Computed values

- Zr3IrS (space group Cmcm), (001) surface, ending in S over Zr: DFT-r2SCAN WF 4.39 eV
- Ca2B6O11 (dicalcium hexaborate) (space group P2_1/c), Be dopant on a B site (Be_{B}), site 4e at 0.01 0.25 0.99: DFT-HSE06 (remark: further charges may be stable) (0/-) level relative to the valence band maximum 1.25 eV, (0/-) level's depth below the conduction band minimum 6.27 eV
- BaSnS3 (space group Pnma), antisite Sn on the Ba sublattice (Sn_{Ba}), in the growth that favours it most: r2SCAN+rVV10 with HSE06 band edges (remark: further charges may be stable) formation energy (charge 0, Fermi level at VBM) 0.06 eV
- WRh3 (space group P63/mmc), Rh and W on each other's sites, charge: 0: DFT-r2SCAN formation energy of a pair of neighbouring anti-site defects 1.32 eV